Co2Pt3Cu (space group P4/mmm)
functional: EAM (force field)
remark: without LO-TO splitting
highest zone-center phonon: 245 cm-1

Fe2P-type Pt₂Ge
functional: HISS+SOC
density of states within about 0.4 eV of the Fermi level: 0.173 states/eV per atom

MnPd₅Bi (space group P4/mmm, no. 123), neutral Pd-on-Mn antisite defect, 28-site supercell
functional: DFT-r2SCAN
density of states within about 0.4 eV of the Fermi level: 0.536 states/eV per atom
spin polarisation near the Fermi level: 2.35 %
net spin moment of the cell: 14.05 μB
largest spin moment on one atom: 4.176 μB

(101) BaIr₂B₂ surface (space group I4/mmm, no. 139), film thickness 7.4 Å
functional: PBEsol+SOC
computed band gap: 0.0 eV

MgHgAs (space group P1̄, no. 2)
functional: DFT-HSE06
computed band gap: 0.0 eV

(100) LiMgBN₂ surface (space group I4̄m2, no. 119), film thickness 3.8 Å
functional: DFT-r2SCAN
surface energy: 0.7 J/m2

FeAl₆ (space group Cmcm, no. 63), substitutional Sn impurity at the Fe site, 1 out of 4
functional: DFT-r2SCAN
substitution energy: 3.9 eV

ZrTi2SiO8 (space group Cmmm)
functional: DFT-r2SCAN
lattice constant a: 6.351 Å
lattice constant b: 6.501 Å
lattice constant c: 5.979 Å

(101̄0) PbCdSe₂ surface (space group P6₃mc, no. 186), film thickness 11.0 Å
functional: DFT-r2SCAN
ionization potential: 5.5 eV

Y₄RuIr (space group C2/c, no. 15), neutral Y monovacancy (12-fold site), 24 atoms per supercell, pure elements as reference
functional: DFT-HSE06
remark: doubtful: it includes the strain energy of another functional's geometry
formation energy: 2.4 eV

Hf₆AgSb₂ (space group P6̄2m, no. 189)
functional: DFT-r2SCAN
formation energy: -0.3 eV/atom

MgY₂Rh₄P₃ (space group C222, no. 21), substitutional Hf impurity at the Y site, 1 out of 6
functional: DFT-PBEsol
remark: doubtful: it relaxed to a cell whose proportions differ from the given one's by over 8%
density of states within about 0.4 eV of the Fermi level: 0.460 states/eV per atom

(010) CsKPt₂O₄ surface (space group Amm2, no. 38), film thickness 5.1 Å
functional: DFT-PBEsol
remark: doubtful
work function: 3.0 eV

YPSe₄, substitutional Sb impurity at the P site in a sheet, 1 out of 6
functional: DFT-HSE06
electron affinity: 4.4 eV

(110) Pb₂Sn₄S₃Se₃ surface (space group P2/m, no. 10), film thickness 10.8 Å
functional: DFT-HSE06
ionization potential: 4.9 eV

TiMo₃S₄Se₄ (space group P3m1, no. 156), substitutional P impurity at the S site (site 1 of 4), 1 out of 16
functional: HISS
density of states within about 0.4 eV of the Fermi level: 0.071 states/eV per atom

(100) YNi₂SiP surface (space group I4mm, no. 107), film thickness 7.7 Å
functional: DFT-PBEsol
work function: 4.2 eV

Sc₂SiS (space group Cmcm, no. 63), substitutional Ge impurity at the Si site, 1 out of 8
functional: DFT-PBEsol
substitution energy: 0.1 eV

Ru2IrSi3 (space group P4/mmm)
functional: HSEsol
density of states within about 0.2 eV of the Fermi level: 0.311 states/eV per atom

HfZr₃TiN₅ (space group I4mm, no. 107), substitutional O impurity at the N site (next to 1 Hf, 1 Ti and 4 Zr), 10% O doping
functional: DFT-r2SCAN
density of states within about 0.4 eV of the Fermi level: 0.366 states/eV per atom

Al₂B₄N₅P (space group P1, no. 1), substitutional C impurity at the N site (site 2 of 3), 1 out of 15
functional: MVS
net spin moment of the cell: 0.999 μB
largest spin moment on one atom: 0.118 μB

InAl2NAs2 (space group P3m1), (11-20) surface, 7.7 Å film
functional: r²SCAN+rVV10
surface energy: 0.9 J/m2

(100) MgMnGe surface (space group P4/nmm, no. 129), film thickness 9.6 Å
functional: r²SCAN+rVV10
magnetic moment: 1.1 μB/atom

MgScHf (space group P4/nmm, no. 129)
functional: PET-OMat-S (machine-learned potential)
lowest optical phonon at the zone centre (negative if imaginary): 60.78 cm⁻¹

Sc₂O₂ClBr (space group Pmm2, no. 25), ultrathin sheet, 1-layer slab
functional: r²SCAN+D3(BJ)
computed band gap: 3.8 eV

Cd₃SeTe₂ (space group Cm, no. 8), substitutional Bi impurity at the Te site (site 3 of 4), 1 out of 12
functional: DFT-PBEsol
remark: doubtful
substitution energy: 1.9 eV

Mo₃Ni (space group Pm3̄n, no. 223)
functional: DFT-HSE06
density of states within about 0.4 eV of the Fermi level: 0.772 states/eV per atom

Hf₂Zr₂NbS₁₀ (space group P3̄m1, no. 164), neutral Nb self-interstitial, 45-site supercell
functional: HSE06+D3(BJ)
density of states within about 0.4 eV of the Fermi level: 0.302 states/eV per atom

Ti₄Nb₄Rh (space group I4/mmm, no. 139)
functional: SG4
density of states within about 0.2 eV of the Fermi level: 1.519 states/eV per atom

NbAu₂Zn₃ (space group P4/mmm, no. 123)
functional: MACE-MPA-0 (machine-learned potential)
remark: without LO-TO splitting
highest zone-center phonon: 202 cm-1

LaBi3 (space group I4/mmm), (100) surface, 4.7 Å film
functional: r²SCAN+SOC
remark: doubtful: it includes the strain energy of another functional's geometry
surface energy: 0.5 J/m2

LaRhAsO (space group P4/nmm, no. 129)
functional: DFT-PBEsol
bulk modulus: 101 GPa